First-principles data

* Al4 Ni1 Sr1 (Pmma): r2SCAN second-order elastic constant C$_{44}$ 61.6 GPa, second-order elastic constant C$_{55}$ 36.4 GPa, second-order elastic constant C$_{66}$ 78.9 GPa